DFT results

RaSr₂RhO₅ (space group Immm, No. 71), on the lattice of BaSr2RhO5 by PBEsol (remark: doubtful: the average over energy may be far from the value at the Fermi level itself, and can even change the other way) → electronic density of states near the Fermi level (within about 0.2 eV) 0.440 states/eV per atom
CrRh₂Te₄ (space group C2/m, No. 12), -2% biaxial strain in the (100) plane by PBEsol → electronic density of states near the Fermi level (within about 0.2 eV) 0.686 states/eV per atom, electron spin polarization in an energy window around E_F -2.66 %, maximum local spin moment 2.589 μ_B, E_strained − E_unstrained 6.490 meV/atom, mean in-plane normal stress in the tension-positive convention -2.288 GPa
La₂AgSi₂ (space group C2/m, No. 12) by vdW-DF-cx → electronic density of states near the Fermi level (within about 0.2 eV) 0.611 states/eV per atom
Sr₄O₃ (space group R-3m, No. 166), at 4 GPa by MS2 → electronic density of states near the Fermi level (within about 0.2 eV) 0.295 states/eV per atom
Au4Ga (space group I-42m) by BEEF-vdW → electronic density of states near the Fermi level (within about 0.2 eV) 0.383 states/eV per atom
GdCoPb₅ (space group P4/mmm, No. 123) by r2SCAN → electronic density of states near the Fermi level (within about 0.2 eV) 0.504 states/eV per atom, electron spin polarization in an energy window around E_F -29.96 %, maximum local spin moment 7.146 μ_B
MgCdCu₂Te₄ (space group I-4m2, No. 119) by HSE06 → electronic density of states near the Fermi level (within about 0.2 eV) 0.467 states/eV per atom
Ru₄Au₅ (space group I4/mmm, No. 139) by GAM → electronic density of states near the Fermi level (within about 0.2 eV) 1.178 states/eV per atom
CdSn₄Se₅ (space group I4/mmm, No. 139) by TPSS → electronic density of states near the Fermi level (within about 0.2 eV) 0.044 states/eV per atom
MoPd₇ (space group I4/mmm, No. 139) by LDA → electronic density of states near the Fermi level (within about 0.2 eV) 0.960 states/eV per atom
AuCu3-type USn₃ by PBEsol+U (remark: not the ground state) → electronic density of states near the Fermi level (within about 0.2 eV) 1.912 states/eV per atom, mean Fermi velocity ⟨v_F⟩ 1.888 10⁵ m/s
Ca₂Cu₃PdGe₂P₂ (space group C2, No. 5), +1.6% biaxial strain in the (001) plane by PBEsol → electronic density of states near the Fermi level (within about 0.2 eV) 0.261 states/eV per atom, E_strained − E_unstrained 3.889 meV/atom, mean in-plane normal stress in the tension-positive convention 2.473 GPa
permingeatite (Cu₃SbSe₄), -0.75% biaxial strain in the (110) plane by PBEsol → electronic density of states near the Fermi level (within about 0.2 eV) 0.320 states/eV per atom, E_strained − E_unstrained 0.831 meV/atom, mean in-plane normal stress in the tension-positive convention -0.732 GPa
Sr₃Cd₂SnGe (space group Imm2, No. 44) by PBEsol → electronic density of states near the Fermi level (within about 0.2 eV) 0.639 states/eV per atom
NaCl-type GaTe by MS-B86bl → electronic density of states near the Fermi level (within about 0.2 eV) 0.379 states/eV per atom, mean Fermi velocity ⟨v_F⟩ 12.06 10⁵ m/s
trigonal BaSi2 (space group P-3m1), -2% uniaxial strain along [1-100] by MS-PBEl → electronic density of states near the Fermi level (within about 0.2 eV) 0.249 states/eV per atom, mean Fermi velocity ⟨v_F⟩ 5.640 10⁵ m/s, E_strained − E_unstrained 3.105 meV/atom, stress along the uniaxial loading direction (positive for tension) -1.922 GPa
TaRu₂ (space group P6₄22, No. 181) by LAK → electronic density of states near the Fermi level (within about 0.2 eV) 1.229 states/eV per atom
YTaPb (space group P4/nmm, No. 129) by HSE06 → electronic density of states near the Fermi level (within about 0.2 eV) 0.733 states/eV per atom, isotropic shear modulus μ (Hill approximation) 42.32 GPa, Hill-averaged Young's modulus 111.0 GPa, elastic tensor component C11 129.5 GPa, elastic tensor component C12 108.9 GPa, elastic tensor component C13 56.42 GPa
CdPt₅Pd₂ (space group I4/mmm, No. 139) by TASK → electronic density of states near the Fermi level (within about 0.2 eV) 1.078 states/eV per atom
Al₂CoCu₂ (space group I4/mmm, No. 139) by r2SCAN → electronic density of states near the Fermi level (within about 0.2 eV) 0.261 states/eV per atom, electron spin polarization in an energy window around E_F 22.53 %, maximum local spin moment 0.751 μ_B
TiPd₂NiGe₂ (space group P-4m2, No. 115) by AM05 → electronic density of states near the Fermi level (within about 0.2 eV) 1.062 states/eV per atom
RhPd8 (space group I4/mmm), +1.5% biaxial strain in the (001) plane by PBEsol → electronic density of states near the Fermi level (within about 0.2 eV) 2.161 states/eV per atom, E_strained − E_unstrained 3.208 meV/atom, mean in-plane normal stress in the tension-positive convention 2.406 GPa
Ag₃Cu₂NiIn₂ (space group R3m, No. 160) by LDA → electronic density of states near the Fermi level (within about 0.2 eV) 0.295 states/eV per atom
NbSn2S5Se (space group P3m1) by r²SCAN+SOC → electronic density of states near the Fermi level (within about 0.2 eV) 0.263 states/eV per atom